Formula; Symmetry; System; Theory; Remark; Result
LaBiCu2O2Se2; P4mm; Bi-site vacancy; r²SCAN with HSE06 band edges; -; "(0/−) thermodynamic transition level above the valence band edge 0.01 eV; (0/−) thermodynamic transition level below the conduction band edge 1.00 eV; (−/2−) thermodynamic transition level above the valence band edge 0.04 eV; (−/2−) thermodynamic transition level below the conduction band edge 0.97 eV; (2−/3−) thermodynamic transition level above the valence band edge 0.09 eV; (2−/3−) thermodynamic transition level below the conduction band edge 0.92 eV"
Sc2TeS2; Immm; N incorporated on the S sublattice; r²SCAN+rVV10 with HSE06 band edges; further charges may be stable; "(+/−) thermodynamic transition level above the valence band edge 0.06 eV; (+/−) thermodynamic transition level below the conduction band edge 1.47 eV"